Simulation summary

- InCrF₆ (indium chromium fluoride) in R3̄: r2SCAN+U net moment 0.38 μB per atom